Computed values

When Mg and W co-doped wurtzite GaN (12.5% and 4.17% of cation sites, respectively) (stress-free, one quasi-random Ga40Mg6W2N48 cell) is calculated with GGA-PBEsol (remark: not checked against measurements), the ε⊥^S (static, E ⊥ c) is 11.06 and the static k value along c at fixed strain is 12.90.